hydroxylated β-Ga2O3(010) at a terminal OH coverage of 5.8 nm⁻² and a bridging OH coverage of 5.8 nm⁻², surface O atom (bonded to H and Ga, and to Ga of the adsorbate; donating an H bond to O; 0.4 Å below the adsorbate-free surface's top heavy atom; one of 2 alike) beside the adsorbed product of the step (O)2GaEt* + H2O → (O)2Ga(OH)* + C2H6 (earlier: GaEt3 binds at O-H and loses Et as C2H6, then the grafted group loses Et as C2H6 to another O-H), areal coverage of 0.73 per square nanometer by r2SCAN+rVV10 (remark: the product may have lower forms) -> r(O-H) 0.97 angstrom, r(O-Ga) 1.92 angstrom, O–Ga bond length to the adsorbate 1.97 angstrom, hydrogen-bond distance from the donated H to the O acceptor 2.02 angstrom
zincblende GeSi, point defect Sb(Si), ordered host, 1×10²⁰ defects per cm³ in charge state +1, excluding free-carrier scattering by PBEsol (partly with r2SCAN force constants) + T-matrix and Boltzmann transport (remark: the same calculation in r2SCAN missed its lab check on dopants that give free carriers; the real, disordered material conducts heat much less well) -> phonon thermal conductivity degradation (T = 300 K) 55 %, 300 K thermal resistivity rise due to defects 11 m K/kW
amorphous In_1Ga_1Zn_4O_x by r2SCAN meta-GGA (remark: a learned potential made the glass) -> percentage of Zn atoms with coordination number 3 1 %, percentage of Zn atoms with coordination number 4 85 %, percentage of Zn atoms with coordination number 5 14 %, percentage of Zn atoms with coordination number 6 0 %
gas-phase reaction AlBr2Cl → AlBr2 + Cl by a collision-limit estimate on ωB97M(2)//PBE0-D3(BJ) with Lindemann falloff (remark: not checked against measurements) -> common logarithm of an upper bound to k in s⁻¹ at 300 °C, N2 bath gas at 100 Pa -29.1